First-principles data

hexagonal boron nitride (BN) (space group #187), (0001) plane strained biaxially by +4.5%, remaining dimensions unchanged
functional: GFN1-xTB (tight binding)
energy relative to the unstrained cell: 110.4 meV/atom
mean in-plane stress, positive in tension: 38.04 GPa

Cd2Hg2S3Se (space group P3m1), +1% biaxial strain in the (10-10) plane
functional: Stillinger-Weber (force field)
energy relative to the unstrained cell: 1.800 meV/atom
mean in-plane stress, positive in tension: 1.115 GPa

tetragonal Cu₃Te₂ (space group #99), (001) plane strained biaxially by +4.5%, remaining dimensions unchanged
functional: PET-OMat-S (machine-learned potential)
energy relative to the unstrained cell: 31.82 meV/atom
mean in-plane stress, positive in tension: 5.113 GPa

Hf₂TiS₆, free-standing 2D crystal, +0.75% in-plane biaxial strain
functional: PBE
energy relative to the unstrained cell: 1.265 meV/atom
mean in-plane stress, positive in tension: 0.724 N/m

chalcopyrite zinc tin diphosphide (space group #122), +1.5% axial strain in the [001] direction
functional: PBE+D3(BJ)
energy relative to the unstrained cell: 1.098 meV/atom
uniaxial stress, positive in tension: 1.080 GPa

trigonal ordered Ga₀.₅Al₀.₅As (space group #156), (0001) in-plane biaxial strain of +0.75%
functional: GFN1-xTB (tight binding)
energy relative to the unstrained cell: 1.059 meV/atom
mean in-plane stress, positive in tension: 0.975 GPa

AgInBi2 (space group Immm), -1% biaxial strain in the (001) plane
functional: PET-OMAD-S (machine-learned potential)
energy relative to the unstrained cell: 0.937 meV/atom
mean in-plane stress, positive in tension: -0.550 GPa

orthorhombic TiCoNi₂Al₂ (space group #38), +1.6% axial strain in the [010] direction
functional: EAM (force field)
remark: doubtful: it relaxed to a cell whose proportions differ from the given one's by over 8%
energy relative to the unstrained cell: 0.716 meV/atom
uniaxial stress, positive in tension: 1.053 GPa

MnP-type nickel monosilicide (space group #62), (001) in-plane biaxial strain of -2%
functional: LDA
remark: doubtful
energy relative to the unstrained cell: 10.50 meV/atom

ordered Sn₀.₅Ge₀.₅S₂, free-standing 2D crystal, +2% in-plane uniaxial strain perpendicular to the shortest lattice vector, other dimensions fixed
functional: PET-MAD-S 1.6+D3(BJ) (machine-learned potential)
energy relative to the unstrained cell: 3.572 meV/atom
uniaxial stress, positive in tension: 1.545 N/m

tetragonal Ba₂RuSnO₆ (space group #123), +2% axial strain in the [100] direction
functional: PET-OMat-S (machine-learned potential)
energy relative to the unstrained cell: 3.426 meV/atom
uniaxial stress, positive in tension: 3.885 GPa

Ge8Se3Te5 (space group Cm), +3% biaxial strain in the (001) plane
functional: PET-OMAD-S (machine-learned potential)
energy relative to the unstrained cell: 7.778 meV/atom
mean in-plane stress, positive in tension: 1.623 GPa

BiSbSe₃, free-standing 2D crystal, +3% in-plane biaxial strain
functional: PBE
energy relative to the unstrained cell: 12.79 meV/atom
mean in-plane stress, positive in tension: 2.284 N/m

Ga5As4Sb (space group R3m), +2.4% uniaxial strain along [0001]
functional: GFN1-xTB (tight binding)
energy relative to the unstrained cell: 3.992 meV/atom
uniaxial stress, positive in tension: 2.129 GPa

CsPbBrCl₂ perovskite (space group #123), (100) plane strained biaxially by -3%, remaining dimensions unchanged
functional: MACE-MPA-0 (machine-learned potential)
energy relative to the unstrained cell: 12.95 meV/atom
mean in-plane stress, positive in tension: -1.868 GPa

orthorhombic RuCo₂NiSi₈ (space group #47), (001) in-plane biaxial strain of +1.5%
functional: PET-OMat-S (machine-learned potential)
energy relative to the unstrained cell: 3.359 meV/atom
mean in-plane stress, positive in tension: 2.478 GPa

In2BSb3 (space group Imm2), +2.4% uniaxial strain along [001], other dimensions held
functional: PET-MAD-S 1.6 (machine-learned potential)
energy relative to the unstrained cell: 4.467 meV/atom
uniaxial stress, positive in tension: 2.043 GPa

monoclinic ordered Zr₀.₅Ti₀.₅Si (space group #11), (010) in-plane biaxial strain of -0.5%
functional: MACE-MPA-0 (machine-learned potential)
energy relative to the unstrained cell: 0.722 meV/atom
mean in-plane stress, positive in tension: -1.424 GPa

hexagonal ordered Na₀.₇₅Li₀.₂₅S (space group #187), -3% axial strain in the [0001] direction
functional: PBEsol
energy relative to the unstrained cell: 3.089 meV/atom
uniaxial stress, positive in tension: -1.569 GPa

Rb4HCl3 (space group P4/mmm), -1.5% biaxial strain in the (100) plane, other dimensions held
functional: PBEsol
energy relative to the unstrained cell: 2.277 meV/atom
mean in-plane stress, positive in tension: -0.599 GPa

tetragonal ordered InSb₀.₅As₀.₅ (space group #115), (001) plane strained biaxially by +3%, remaining dimensions unchanged
functional: PET-OMAD-S (machine-learned potential)
energy relative to the unstrained cell: 16.92 meV/atom
mean in-plane stress, positive in tension: 2.671 GPa

orthorhombic GeSi₂O₆ (space group #21), (001) in-plane biaxial strain of +0.8%
functional: PET-MAD-S 1.6 (machine-learned potential)
energy relative to the unstrained cell: 0.712 meV/atom
mean in-plane stress, positive in tension: 0.983 GPa

monoclinic In₄Ga₂P₃Sb₃ (space group #8), (001) in-plane biaxial strain of +1.6%
functional: MACE-MPA-0+D3(BJ) (machine-learned potential)
energy relative to the unstrained cell: 3.348 meV/atom
mean in-plane stress, positive in tension: 1.195 GPa

orthorhombic ordered Si₀.₅Ge₀.₅ (space group #51), (100) in-plane biaxial strain of +2.4%
functional: MACE-MPA-0 (machine-learned potential)
energy relative to the unstrained cell: 12.00 meV/atom
mean in-plane stress, positive in tension: 3.534 GPa